Simulation summary

r2SCAN with the gap of HSE06, with independent particles run on Sn3WO6 (space group C2/m, No. 12) finished: thin-film extinction coefficient (k) at λ = 193 nm = 1.13, film RI at 193 nm = 2.32
r2SCAN, with independent particles run on FeAl3Si2 (space group Pbcn, No. 60) finished: thin-film extinction coefficient (k) at λ = 193 nm = 3.01, film RI at 193 nm = 0.94, thickness for OD 3 at 193 nm = 37 nm
r2SCAN, with independent particles run on CrAlB (space group Cmcm, No. 63) finished: thin-film extinction coefficient (k) at λ = 193 nm = 2.68, film RI at 193 nm = 1.81, thickness for OD 3 at 193 nm = 40 nm
r2SCAN+rVV10, with independent particles run on BiInS2 (space group C2/m) finished: thin-film extinction coefficient (k) at λ = 193 nm = 1.69, film RI at 193 nm = 1.85